formula & space group & system & functional & remark & result \\
\hline
PtAl & P2$_1$3 & added Al atom, in a Pt site, the original Pt pushed off it & LAK + defect scattering theory & not checked against measurements; only the initial slope, as a whole at.% may add far less; may not be converged with the cell's size; a host atom left its site as it relaxed & residual resistivity per atomic percent in the dilute limit 71.1 μΩ cm per at.% \\
zinc blende GaN with Be on 8.33% of the cation sites and Zr on 8.33% of the cation sites & - & stress-free, one quasi-random Ga40Be4Zr4N48 cell & DFT (LDA) & not checked against measurements & lattice constant a 4.456 Å \\
amorphous indium-zinc oxide (2:1 In:Zn) & - & In atom (neighbours O at 2.06, 2.13, 2.20 and 2.21 Å; H at 1.77 Å; nearest metal Zn at 3.24 Å; 1.77 Å from the defect) at an O vacancy holding two H (charge +2; as one H on metal and a hydroxyl; the missing O was bonded to 4 In; nearest metals In at 2.1 Å, In at 2.3 Å, In at 2.3 Å, In at 2.7 Å and Zn at 3.7 Å) & HSE06 on r2SCAN geometries & such values missed their lab check, which had only other elements; a learned potential made the glass & ¹¹⁵In C_Q -251 MHz; EFG tensor asymmetry 0.17 \\
W_6 on hydroxylated m-HfO$_2$($\bar{1}$11) (2.3 terminal and 2.3 bridging OH groups per nm²) & - & energetically best mounded or standing shape & r2SCAN+rVV10 & a lower structure may have been missed & minimum W-W interatomic distance in the cluster 2.32 Å; nearest-neighbour distance to surface O 2.08 Å; Bader net charge on the supported cluster (positive = electron-deficient) 0.96 e; Σm_Hirshfeld over the cluster atoms (spin only) 1.3 μ_B; adhesion energy relative to the free cluster frozen in its supported geometry (positive = bound) 8.02 eV \\
HfZrO4 & Pc & Rh on Hf's site, polar orthorhombic phase, Hf and Zr in alternate (001) planes, charge 0, spin 1/2, about C1 symmetry & r2SCAN on HSE06 geometries & - & total hafnium spin population 0.00 electrons; total oxygen spin population 0.32 electrons; total rhodium spin population 0.67 electrons; total zirconium spin population 0.01 electrons \\
hexagonal La$_2$O$_3$ & - & Hf$_\text{La}$-Zr$_\text{La}$ complex, charge +1, spin 1/2, about Cs symmetry, nucleus: La with 7 O at 2.36 to 2.79 Å, 6.49 Å from the atom with the most spin, mean of 2 alike & DD-PBE0 on HSE06 geometries & this charge is never the stable one; the isotropic part lacks core polarization & ¹³⁹La isotropic hyperfine coupling constant 14.4 MHz; axial component T of the ¹³⁹La A-tensor (A∥ = a$_{iso}$ + 2T) -0.25 MHz \\
a regular As-As bond with added O near the interface of Al2O3 on As-terminated In0.5Ga0.5As(001) & - & 1.2 Å into the In0.5Ga0.5As from interface 1, the upper As-terminated (001) face of In0.5Ga0.5As against Al2O3 & TASK & one site in one model; one charge is only metastable; includes a wider rearrangement of the stack; the same calculation in HSE06 missed its lab check & Fermi level position above the In$_{0.5}$Ga$_{0.5}$As VBM where the stable charge state changes between +1 and 0 -0.10 eV \\
HCOOH over fluorinated c-In$_2$O$_3$(111) (bixbyite, 3.4 F_br per nm²) & - & coverage 0.56 per nm², reacted: split into CHO2 (on In) and H (on O), 1 O-H bond opened & RPBE-D3//r2SCAN+rVV10 & not checked against measurements; other products may be lower & reactive adsorption energy relative to the gas-phase molecule (negative = exothermic) -1.32 eV \\
2H-AlN & - & Hf$_\text{Al}$-Ti$_\text{Al}$ complex, charge 0, spin 1, about C1 symmetry, nucleus: Al with 4 N at 1.82 to 1.90 Å, 3.23 Å from the atom with the most spin & DD-PBE0 on HSE06 geometries & - & ²⁷Al nuclear quadrupole coupling constant (NQCC) 3.06 MHz; net unpaired spin inside the atomic Voronoi polyhedron 0.013 electrons \\
Mo(C$_6$H$_6$)$_2$* → Mo(C$_6$H$_6$)* + C$_6$H$_6$* on tetragonal MoSi$_2$(112) (Si-terminated) with 3.6 N(CH$_3$)$_2$/nm² preadsorbed & - & simulation cell of 1.65 nm² in the surface plane & harmonic transition-state theory on rev-vdW-DF2 & this method missed its lab check on clean surfaces' barriers; the barrier may be too high, as the path starts above the reactants' lowest state; only an estimate, as no saddle converged; may be too fast, as any rise to the separated fragments isn't counted & log10 of the forward rate constant in s⁻¹ at 200 °C -11.6; log10 of the forward rate constant in s⁻¹ at 300 °C -7.3; log10 of the forward rate constant in s⁻¹ at 400 °C -4.3; log10(reaction probability per collision from the gas) at 300 °C, site blocking by the layer ignored -18.2 \\
zircon (ZrSiO$_4$) & - & F$_\text{O}$ center, charge 0, spin 1/2, about Cs symmetry, nucleus: F with 1 Si at 1.65 Å and 1 Zr at 2.28 Å, part of the defect, 2.83 Å from the atom with the most spin & DFT-HSE06 & this charge is never the stable one; in a test radical the isotropic part was over 25% off the all-electron value & a$_{iso}$(¹⁹F) 540 MHz; anisotropic hf coupling A$_{aniso}$ of ¹⁹F (A∥ = A$_{iso}$ + 2A_aniso) 27.5 MHz \\
reactant complex of the gas-phase abstraction Ru(cod)(CO)3 + CH3 → Ru(cyclo[CH2CH2CHCHCH2CHCHCH])(CO)3 + CH4 & - & doublet; cod: 1,5-cyclooctadiene & PBE0-D3(BJ)//ωB97X-D3(BJ) & not checked against measurements & ΔH_298 with respect to the isolated reactants -4.9 kJ mol⁻¹ \\